Simulation summary

[DFT (LDA)] ordered In0.5Al0.5P (Cm), neutral fluorine in an interstitial position, supercell size: 36 atoms, reference: pure elements (remark: doubtful: it includes the strain energy of another functional's geometry): defect formation enthalpy ΔHf = -2.77 eV
[DFT (r2SCAN)] InGa6P7 (Imm2), neutral P vacancy (site 1 of 4), 28-atom cell, from the pure elements: defect formation enthalpy ΔHf = 3.85 eV